formula  space group  case  functional  remark  result
Ba2GaSnP  P21/m  at 300 K  r²SCAN+rVV10  -  lattice thermal conductivity κL 2.3 W/(m·K); isotopically pure lattice thermal conductivity 2.4 W/(m·K); lattice thermal conductivity including grain-boundary scattering (100 nm grains) 1.6 W/(m·K); lattice heat diffusivity 2.0 mm²/s; CV/V 1.16 MJ/(m³ K); heat-capacity-weighted anharmonic phonon linewidth as a percentage of frequency 1.3
Y4Te2SeS4  C2/m, no. 12  positive charge carriers (holes)  r²SCAN + SOC  -  thermoelectric power (TEP) at 900 K with doping of 1e+18 per cubic centimetre 732 uV/K; thermoelectric power (TEP) at 900 K with doping of 1e+19 per cubic centimetre 539 uV/K; thermoelectric power (TEP) at 900 K with doping of 1e+20 per cubic centimetre 341 uV/K; thermoelectric power (TEP) at 900 K with doping of 1e+21 per cubic centimetre 143 uV/K
Ag2SnTe2Se  Cmc21  -  HSE06 + SOC  -  conductivity-to-relaxation-time ratio (undoped, c direction, 300 K) 0.0012 ×10¹⁸ per Ω m s; conductivity-to-relaxation-time ratio (undoped, c direction, 600 K) 0.13 ×10¹⁸ per Ω m s; conductivity-to-relaxation-time ratio (undoped, c direction, 900 K) 0.71 ×10¹⁸ per Ω m s
β-Na2ThF6  -  -  r²SCAN  -  hole–LO-phonon Fröhlich coupling αh 11.4; average LO phonon energy 43 meV
ZnSnP2O7  P-1, no. 2  -  r²SCAN  -  hole–LO-phonon Fröhlich coupling αh 4.45; binding energy of the hole polaron 261 meV; effective mass of the hole polaron 5.4 m₀; average LO phonon energy 55 meV
Dy2Pd2Cd  P4/mbm, no. 127  -  r²SCAN  without LO-TO splitting  highest Γ-point phonon frequency 158 cm⁻¹
Pt6Si5  P21/m, no. 11  -  r²SCAN  -  per-axis rms displacement of Pt atoms from equilibrium at 298 K 0.074 Å; per-axis rms displacement of Si atoms from equilibrium at 298 K 0.081 Å
Rb3Rh2Br9  P63/mmc  -  r²SCAN+rVV10  -  vibrational free energy at 50 K 19 meV atom⁻¹; vibrational free energy at 100 K 11 meV atom⁻¹; vibrational free energy at 200 K -19 meV atom⁻¹; vibrational free energy at 298 K -60 meV atom⁻¹; vibrational free energy at 600 K -232 meV atom⁻¹; vibrational free energy at 1000 K -519 meV atom⁻¹
Y6ZnGe2S14  P3, no. 143  -  r²SCAN  signs depend on the cell's orientation  nonlinear optical coefficient d33 -2.02 pm/V; nonlinear optical coefficient d22 -1.45 pm/V; nonlinear optical coefficient d11 0.34 pm/V; nonlinear optical coefficient d31 -0.28 pm/V
W3MoSe6S2  P3m1, no. 156  -  r²SCAN+rVV10 and r²SCAN  -  highest electromechanical coupling k² in the thickness-shear mode 0.0 %; maximum e31,f 0.05 C/m2; highest piezoelectric harvester figure of merit 0.02 GPa
Ba2AgNi3F12  C2/m, no. 12  -  r²SCAN+U  has imaginary modes; without LO-TO splitting  highest Γ-point phonon frequency 535 cm⁻¹
CsBO2  R-3c  -  r²SCAN  -  distance between the nearest boron and oxygen atoms 1.32 Å; distance between the nearest cesium and oxygen atoms 3.03 Å